Al solute at the Σ13 (320)/[001] symmetrical tilt grain boundary of fcc Cu, one solute atom per 0.69 nm²
functional: DFT-r2SCAN
remark: not checked against measurements
free-surface segregation energy from a substitutional site in bulk Cu (negative if bound) (solute at its most stable site on either fracture surface): -0.07 eV